Simulation summary

At the DFT (r2SCAN) level, La2CoSi2 (lanthanum cobalt silicide) (space group C2/m) shows a mean atomic volume of 22.3 Å^3/atom.

According to PET-MAD-S 1.6 (machine-learned potential), Mg2CdHg5S8 (magnesium cadmium mercury sulfide) (space group I-42m) has a mean atomic volume of 25.1 Å^3/atom.

According to DFT (PBEsol), Co5NiCu (space group R3m) has a mean atomic volume of 10.5 Å^3/atom.

According to DFT (PBEsol), Ta2VC2 (tantalum vanadium carbide) (space group R-3m) has a mean atomic volume of 11.7 Å^3/atom.